First-principles data

r2SCAN+rVV10 predicts that amorphous As12Te88 (at.%) has a formation energy of 0.114 eV/atom.
r2SCAN predicts that Mo3Ni2O8 (P63mc, #186) (remark: in its own antiferromagnetic order) has a net magnetic moment of 0.00 μB/atom.
r2SCAN with spin–orbit coupling predicts that AlMnCr (P3m1, #156) has an orbital moments (spins along c, Cr) of -0.011 μB, an orbital moments (spins along c, Mn) of 0.013 μB, an orbital moments (spins along a, Cr) of -0.013 μB and an orbital moments (spins along a, Mn) of 0.010 μB.
r2SCAN with spin–orbit coupling gives Rh2S3 (Pbcn, #60) (remark: The undoped crystal's own electrons and holes change the coefficient by 10 μV/K or more up to 10¹⁹ per cm³ at 600 K and up to 10²⁰ at 900 K, and the second set's often at heavier doping and lower temperature too. Those values hang on the gap, and on giving electrons and holes the same relaxation time. r2SCAN usually makes a gap too narrow) a undoped Seebeck coefficient (b, 900 K) of -10 μV/K.
r2SCAN with HSE06 band edges predicts that cobalt on the aluminum site (Co_Al) in kyanite-type Al2GeO5 (most favourable growth environment for this defect, position 2i, (x, y, z) = (0.04, 0.32, 0.3)) has a formation energy with Fermi level in mid gap of 0.19 eV.
r2SCAN with HSE06 band edges predicts that a vanadium vacancy defect (Va_V) in triclinic V2Mg2O7 (atomic position 2i: 0.46, 0.15, 0.36) has a transition level above valence band (0/-1) of 2.31 eV and a transition level below conduction band (0/-1) of 2.01 eV.
r2SCAN+rVV10 gives Bi2CuLa (P4/nmm, #129) a bulk over shear modulus of 2.78.
r2SCAN with spin–orbit coupling gives Fe3V13 (Amm2, #38) a magnetic anisotropy constant of 0.012 MJ/m³ and a magnetic anisotropy energy of 0.0022 meV per magnetic atom.
r2SCAN gives PtNa3H4 (Cmcm, #63) a daylight through a 10 nm film of 78 %.
r2SCAN+rVV10 gives a film of Cu2O(110) [Pn-3m] on CoCr2O4(110) [Fd-3m] a work of separation of 1.37 J/m² and an interface dipole of 0.00 eV.
r2SCAN with spin–orbit coupling gives conduction electrons in Sn3Bi2Se6 (R-3m, #166) (remark: The undoped crystal's own electrons and holes change the coefficient by 10 μV/K or more up to 10²⁰ per cm³ at 300 K, up to 10²⁰ at 600 K and up to 10²⁰ at 900 K, and the second set's often at heavier doping and lower temperature too. Those values, of which some even have their sign reversed, hang on the overlap, and on giving electrons and holes the same relaxation time. r2SCAN can close a real gap. HSE06 gives these bands a gap of 0.06 eV) a Seebeck coefficient at 900 K (doping 1e+20 per cm³) of 23 μV/K.
r2SCAN+rVV10 gives Sn2AuAgSe4 (Fmm2, #42) a field gradient Vzz (Au) of -15.8 ×10²¹ V/m², a field gradient's asymmetry (Au) of 0.75, a quadrupole coupling size (Au) of 209 MHz and a highest NQR line (Au) of 114 MHz.